Calculated properties

crystal, space group, system, functional, remark, gallium-69 contact hyperfine constant [MHz], ⁶⁹Ga anisotropic hyperfine parameter b (A∥ = a + 2b) [MHz]
wurtzite GaN, P6₃mc, "Cd replacing Ga, charge 0, spin 1/2, about Cs symmetry, nucleus: Ga with 4 N at 1.92 to 1.96 Å, 5.17 Å from the atom with the most spin, mean of 2 alike", DFT-HSE06, the isotropic part lacks core polarization, -14.1, 2.19